Calculated properties

DFT-r2SCAN run on ZrScY2O (P4/mmm, no. 123) finished: density of states at the Fermi level = 0.68 per eV per atom
DFT-r2SCAN run on MgSr15Ba4 (P4/mmm, no. 123) finished: density of states at the Fermi level = 0.62 per eV per atom
DFT-r2SCAN run on Mg9Ni4In11 (Cmmm) finished: density of states at the Fermi level = 0.37 per eV per atom
DFT-r2SCAN run on Ga2CuSc (Pnma, no. 62) finished: density of states at the Fermi level = 0.36 per eV per atom
DFT-r2SCAN run on BaPt2Zn9 (I41/amd) finished: density of states at the Fermi level = 0.47 per eV per atom
DFT-r2SCAN run on Hf2V3Ir (R-3m) finished: density of states at the Fermi level = 0.40 per eV per atom
DFT-r2SCAN run on Ga2Zn8Ag (C2/m, no. 12) finished: density of states at the Fermi level = 0.25 per eV per atom
DFT-r2SCAN run on Ga5Cu3Y2 (Ibam, no. 72) finished: density of states at the Fermi level = 0.35 per eV per atom
DFT-r2SCAN run on Ca2Zn5Si3 (P4mm) finished: density of states at the Fermi level = 0.21 per eV per atom
DFT-r2SCAN run on MnV3 (R-3m, no. 166) finished: density of states at the Fermi level = 0.77 per eV per atom
DFT-r2SCAN run on La3Ir2O (C2/c) finished: density of states at the Fermi level = 0.43 per eV per atom
DFT-r2SCAN run on ZnPtMg (Imma, no. 74) finished: density of states at the Fermi level = 0.29 per eV per atom
DFT-r2SCAN run on CrHfSi (Pnma, no. 62) finished: density of states at the Fermi level = 0.53 per eV per atom
DFT-r2SCAN run on CoLaP (I41md, no. 109) finished: density of states at the Fermi level = 0.23 per eV per atom
DFT-r2SCAN run on AlY3Ge3 (Cmcm, no. 63) finished: density of states at the Fermi level = 0.48 per eV per atom
DFT-r2SCAN run on Zr2MgSc5 (P-1, no. 2) finished: density of states at the Fermi level = 1.17 per eV per atom
DFT-r2SCAN run on SnCuSc (P63mc, no. 186) finished: density of states at the Fermi level = 0.15 per eV per atom
DFT-r2SCAN run on ZrCu4Zn4 (I4/mmm) finished: density of states at the Fermi level = 0.37 per eV per atom
DFT-r2SCAN run on Sn2Au3Ge2 (C2/m, no. 12) finished: density of states at the Fermi level = 0.32 per eV per atom
DFT-r2SCAN run on cubic V4GaSe8 finished: density of states at the Fermi level = 0.063 per eV per atom
DFT-r2SCAN run on Al6Rh5Ru (Immm, no. 71) finished: density of states at the Fermi level = 0.15 per eV per atom
DFT-r2SCAN run on Ni5Eu (P6/mmm, no. 191) finished: density of states at the Fermi level = 1.47 per eV per atom
DFT-r2SCAN run on TaVB3 (Cmcm) finished: density of states at the Fermi level = 0.35 per eV per atom
DFT-r2SCAN run on NiAuGe2 (P-3m1) finished: density of states at the Fermi level = 0.41 per eV per atom